Computed values

Within r2SCAN + transition-state theory, a substitutional H on an O site in amorphous indium niobium oxide (In/Nb = 5/1) (avg. over sites) (remark: a learned potential made the glass; not checked against measurements) is found to have a log10(k/s⁻¹) of the lowest-barrier metal-to-metal H hop at 100 °C, q = +1 of -6.1, a log10(k/s⁻¹) of the lowest-barrier metal-to-metal H hop at 250 °C, q = +1 of -0.7 and a log10(k/s⁻¹) of the lowest-barrier metal-to-metal H hop at 400 °C, q = +1 of 2.3. Within HSE06 (relaxed in HSE06) + transition-state theory with r2SCAN prefactors, O interstitial in amorphous In-Ga-Zn-O (In:Ga:Zn = 3:1:2) (avg. over sites) (remark: a learned potential made the glass; not checked against measurements; it may sooner change its charge at some sites; a lower hop is often missed; leaves out hops that are too fast for the theory, which lowers the mean) is found to have a decimal logarithm of the per-second rate at which the extra oxide ion moves on over the lowest barrier, charge -2, at 100 °C of 3.5, a decimal logarithm of the per-second rate at which the extra oxide ion moves on over the lowest barrier, charge -2, at 250 °C of 6.1 and a decimal logarithm of the per-second rate at which the extra oxide ion moves on over the lowest barrier, charge -2, at 400 °C of 7.6. Within HSE06 + transition-state theory with r2SCAN prefactors, Cl interstitial in amorphous In-Ga-Zn-O (In:Ga:Zn = 2:2:1) (avg. over sites) (remark: a learned potential made the glass; not checked against measurements; a lower hop is often missed; one hop doesn't show how mobile it is) is found to have a lg of the lowest-barrier Cl migration-hop rate in s⁻¹, charge -1, at 100 °C of -6.6, a lg of the lowest-barrier Cl migration-hop rate in s⁻¹, charge -1, at 250 °C of -1.1 and a lg of the lowest-barrier Cl migration-hop rate in s⁻¹, charge -1, at 400 °C of 1.9. Within HSE06 (relaxed in HSE06) + transition-state theory with r2SCAN prefactors, amorphous In-Ga-O (In:Ga = 2:1) containing one interstitial N2 molecule (average over sites adjacent to voids) (remark: a learned potential made the glass; not checked against measurements; a lower hop is often missed; one hop doesn't show how mobile it is) is found to have a log10 of the lowest-barrier hop rate per second for N2 migration, charge 0, at 100 °C of -16.9, a log10 of the lowest-barrier hop rate per second for N2 migration, charge 0, at 250 °C of -8.5 and a log10 of the lowest-barrier hop rate per second for N2 migration, charge 0, at 400 °C of -3.8. Within DD-PBE0 + transition-state theory with r2SCAN prefactors, a substitutional H on an O site in amorphous indium silicon oxide (In/Si = 5/1) (avg. over sites) (remark: a learned potential made the glass; not checked against measurements; in r2SCAN it would probably ionise first at some sites) is found to have a log10 of the hop rate (s⁻¹) for the lowest-barrier jump of metal-bound H to form a hydroxyl, charge state +1, 100 °C of -2.4, a log10 of the hop rate (s⁻¹) for the lowest-barrier jump of metal-bound H to form a hydroxyl, charge state +1, 250 °C of 2.0 and a log10 of the hop rate (s⁻¹) for the lowest-barrier jump of metal-bound H to form a hydroxyl, charge state +1, 400 °C of 4.5. Within HSE06 + transition-state theory with r2SCAN prefactors, Cl interstitial in amorphous In-Ga-Zn-O (In:Ga:Zn = 4:1:1) (avg. over sites) (remark: a learned potential made the glass; not checked against measurements; a lower hop is often missed; one hop doesn't show how mobile it is) is found to have a lg of the lowest-barrier Cl migration-hop rate in s⁻¹, charge -1, at 100 °C of -8.8, a lg of the lowest-barrier Cl migration-hop rate in s⁻¹, charge -1, at 250 °C of -2.5 and a lg of the lowest-barrier Cl migration-hop rate in s⁻¹, charge -1, at 400 °C of 1.1. Within HSE06 + transition-state theory with r2SCAN prefactors, V_O containing one H in amorphous In_3Si_1Zn_2O_x (avg. over sites) (remark: a learned potential made the glass; not checked against measurements) is found to have a log10(k/s⁻¹) of the lowest-barrier metal-to-metal H hop at 100 °C, q = +1 of -5.9, a log10(k/s⁻¹) of the lowest-barrier metal-to-metal H hop at 250 °C, q = +1 of -0.5 and a log10(k/s⁻¹) of the lowest-barrier metal-to-metal H hop at 400 °C, q = +1 of 2.4. Within r2SCAN + transition-state theory, interstitial H in non-crystalline In-Ta oxide of metal ratio In:Ta = 5:1 (avg. over sites) (remark: a learned potential made the glass; not checked against measurements; in r2SCAN it would probably ionise first at most sites) is found to have a log10(k/s⁻¹) of the lowest-barrier metal-to-metal H hop at 100 °C, q = -1 of 0.7, a log10(k/s⁻¹) of the lowest-barrier metal-to-metal H hop at 250 °C, q = -1 of 4.3 and a log10(k/s⁻¹) of the lowest-barrier metal-to-metal H hop at 400 °C, q = -1 of 6.3. an O vacancy in amorphous Sn-Zn oxide (Sn:Zn = 2:1) (mean over sites) was studied in HISS + transition-state theory with r2SCAN prefactors (remark: a learned potential made the glass; not checked against measurements), where its log10 of the vacancy jump rate in Hz at 100 °C, lowest-barrier jump, charge state +2 equals 1.9, its log10 of the vacancy jump rate in Hz at 250 °C, lowest-barrier jump, charge state +2 equals 5.2 and its log10 of the vacancy jump rate in Hz at 400 °C, lowest-barrier jump, charge state +2 equals 7.0. amorphous indium zinc oxide (1:5 In:Zn) with one O replaced by F (avg. over sites) was studied in HSE06 + transition-state theory with r2SCAN prefactors (remark: a learned potential made the glass; not checked against measurements; a lower hop is often missed; one hop doesn't show how mobile it is), where its lg of the lowest-barrier F migration-hop rate in s⁻¹, charge +1, at 100 °C equals -9.1, its lg of the lowest-barrier F migration-hop rate in s⁻¹, charge +1, at 250 °C equals -2.8 and its lg of the lowest-barrier F migration-hop rate in s⁻¹, charge +1, at 400 °C equals 0.7. Within r2SCAN + transition-state theory, H interstitial in amorphous In-Ga-Mg-O (In:Ga:Mg = 1:1:1) (avg. over sites) (remark: a learned potential made the glass; not checked against measurements; in r2SCAN it would probably ionise first at some sites) is found to have a log10(k/s⁻¹) of the lowest-barrier metal-to-metal H hop at 100 °C, q = -1 of 2.0, a log10(k/s⁻¹) of the lowest-barrier metal-to-metal H hop at 250 °C, q = -1 of 5.2 and a log10(k/s⁻¹) of the lowest-barrier metal-to-metal H hop at 400 °C, q = -1 of 7.0. chlorine substituting for oxygen in amorphous indium gallium zinc oxide (In:Ga:Zn = 3:2:1) (avg. over sites) was studied in DD-PBE0 + transition-state theory with r2SCAN prefactors (remark: a learned potential made the glass; not checked against measurements; a lower hop is often missed; one hop doesn't show how mobile it is), where its lg of the lowest-barrier Cl migration-hop rate in s⁻¹, charge +1, at 100 °C equals -11.0, its lg of the lowest-barrier Cl migration-hop rate in s⁻¹, charge +1, at 250 °C equals -4.0 and its lg of the lowest-barrier Cl migration-hop rate in s⁻¹, charge +1, at 400 °C equals -0.2. O interstitial in amorphous In-Ga-Zn-O (In:Ga:Zn = 3:1:1) (avg. over sites) was studied in HSE06 (relaxed in HSE06) + transition-state theory with r2SCAN prefactors (remark: a learned potential made the glass; not checked against measurements; it may sooner change its charge at most sites; a lower hop is often missed), where its decimal logarithm of the per-second rate at which the extra oxide ion moves on over the lowest barrier, charge -2, at 100 °C equals 0.8, its decimal logarithm of the per-second rate at which the extra oxide ion moves on over the lowest barrier, charge -2, at 250 °C equals 4.3 and its decimal logarithm of the per-second rate at which the extra oxide ion moves on over the lowest barrier, charge -2, at 400 °C equals 6.2. Within r2SCAN + transition-state theory, V_O in amorphous In-Mg-O (In:Mg = 5:1 at. ratio) (avg. over sites) (remark: a learned potential made the glass; not checked against measurements) is found to have a log10 of the vacancy jump rate in Hz at 100 °C, lowest-barrier jump, charge state +2 of 5.2, a log10 of the vacancy jump rate in Hz at 250 °C, lowest-barrier jump, charge state +2 of 7.4 and a log10 of the vacancy jump rate in Hz at 400 °C, lowest-barrier jump, charge state +2 of 8.7. an O vacancy holding one H in amorphous In-Ti oxide (In:Ti = 5:1) (mean over sites) was studied in HSE06 (relaxed in HSE06) + transition-state theory with r2SCAN prefactors (remark: a learned potential made the glass; not checked against measurements; in r2SCAN it would probably ionise first at some sites), where its log10 of the hop rate (s⁻¹) for the lowest-barrier jump of metal-bound H to form a hydroxyl, charge state +1, 100 °C equals -0.9, its log10 of the hop rate (s⁻¹) for the lowest-barrier jump of metal-bound H to form a hydroxyl, charge state +1, 250 °C equals 3.1 and its log10 of the hop rate (s⁻¹) for the lowest-barrier jump of metal-bound H to form a hydroxyl, charge state +1, 400 °C equals 5.4. F interstitial in amorphous In-Ga-Zn-O (In:Ga:Zn = 1:2:1) (avg. over sites) was studied in r2SCAN + transition-state theory (remark: a learned potential made the glass; not checked against measurements; a lower hop is often missed; one hop doesn't show how mobile it is), where its lg of the lowest-barrier F migration-hop rate in s⁻¹, charge -1, at 100 °C equals 0.3, its lg of the lowest-barrier F migration-hop rate in s⁻¹, charge -1, at 250 °C equals 3.9 and its lg of the lowest-barrier F migration-hop rate in s⁻¹, charge -1, at 400 °C equals 5.9. Within HISS + transition-state theory with r2SCAN prefactors, interstitial F in amorphous In-Ga-Zn oxide (In:Ga:Zn = 1:3:2) (mean over sites) (remark: a learned potential made the glass; not checked against measurements; a lower hop is often missed; one hop doesn't show how mobile it is) is found to have a lg of the lowest-barrier F migration-hop rate in s⁻¹, charge -1, at 100 °C of -4.0, a lg of the lowest-barrier F migration-hop rate in s⁻¹, charge -1, at 250 °C of 0.9 and a lg of the lowest-barrier F migration-hop rate in s⁻¹, charge -1, at 400 °C of 3.6. H interstitial in amorphous In-Ga-Sn-O (In:Ga:Sn = 1:1:1) (avg. over sites) was studied in HISS + transition-state theory with r2SCAN prefactors (remark: a learned potential made the glass; not checked against measurements; in r2SCAN it would probably ionise first at some sites), where its log10(k/s⁻¹) of the lowest-barrier metal-to-metal H hop at 100 °C, q = -1 equals 2.9, its log10(k/s⁻¹) of the lowest-barrier metal-to-metal H hop at 250 °C, q = -1 equals 5.9 and its log10(k/s⁻¹) of the lowest-barrier metal-to-metal H hop at 400 °C, q = -1 equals 7.6. Within DD-PBE0 + transition-state theory with r2SCAN prefactors, a single Cl-for-O substitution in amorphous-phase InGaZnO4 (avg. over sites) (remark: a learned potential made the glass; not checked against measurements; a lower hop is often missed; one hop doesn't show how mobile it is) is found to have a lg of the lowest-barrier Cl migration-hop rate in s⁻¹, charge +1, at 100 °C of -10.3, a lg of the lowest-barrier Cl migration-hop rate in s⁻¹, charge +1, at 250 °C of -3.6 and a lg of the lowest-barrier Cl migration-hop rate in s⁻¹, charge +1, at 400 °C of 0.1. Within HSE06 + transition-state theory with r2SCAN prefactors, F on O's site in amorphous In-Ga-Zn oxide (In:Ga:Zn = 4:2:3) (mean over sites) (remark: a learned potential made the glass; not checked against measurements; a lower hop is often missed; one hop doesn't show how mobile it is) is found to have a lg of the lowest-barrier F migration-hop rate in s⁻¹, charge +1, at 100 °C of -9.2, a lg of the lowest-barrier F migration-hop rate in s⁻¹, charge +1, at 250 °C of -2.8 and a lg of the lowest-barrier F migration-hop rate in s⁻¹, charge +1, at 400 °C of 0.8. interstitial O in non-crystalline In-Zn oxide of metal ratio In:Zn = 1:3 (avg. over sites) was studied in HSE06 + transition-state theory with r2SCAN prefactors (remark: a learned potential made the glass; not checked against measurements; it may sooner change its charge at some sites; a lower hop is often missed), where its decimal logarithm of the per-second rate at which the extra oxide ion moves on over the lowest barrier, charge -2, at 100 °C equals 3.5, its decimal logarithm of the per-second rate at which the extra oxide ion moves on over the lowest barrier, charge -2, at 250 °C equals 6.2 and its decimal logarithm of the per-second rate at which the extra oxide ion moves on over the lowest barrier, charge -2, at 400 °C equals 7.7. Within HSE06 (relaxed in HSE06) + transition-state theory with r2SCAN prefactors, interstitial hydrogen in amorphous SnO2 (avg. over sites) (remark: a learned potential made the glass; not checked against measurements; only 6 of 18 sites gave a value; in r2SCAN it would probably ionise first at some sites) is found to have a log10(k/s⁻¹) of the lowest-barrier metal-to-metal H hop at 100 °C, q = -1 of 2.0, a log10(k/s⁻¹) of the lowest-barrier metal-to-metal H hop at 250 °C, q = -1 of 5.0 and a log10(k/s⁻¹) of the lowest-barrier metal-to-metal H hop at 400 °C, q = -1 of 6.7. Within DD-PBE0 + transition-state theory with r2SCAN prefactors, V_O in amorphous In-Sc-O (In:Sc = 5:1 at. ratio) (avg. over sites) (remark: a learned potential made the glass; not checked against measurements) is found to have a log10 of the vacancy jump rate in Hz at 100 °C, lowest-barrier jump, charge state +2 of 4.7, a log10 of the vacancy jump rate in Hz at 250 °C, lowest-barrier jump, charge state +2 of 7.1 and a log10 of the vacancy jump rate in Hz at 400 °C, lowest-barrier jump, charge state +2 of 8.4. V_O containing one H in amorphous In_3Hf_1Zn_2O_x (avg. over sites) was studied in r2SCAN + transition-state theory (remark: a learned potential made the glass; not checked against measurements), where its log10 of the hop rate (s⁻¹) for the lowest-barrier jump of metal-bound H to form a hydroxyl, charge state +1, 100 °C equals -3.3, its log10 of the hop rate (s⁻¹) for the lowest-barrier jump of metal-bound H to form a hydroxyl, charge state +1, 250 °C equals 1.4 and its log10 of the hop rate (s⁻¹) for the lowest-barrier jump of metal-bound H to form a hydroxyl, charge state +1, 400 °C equals 4.1.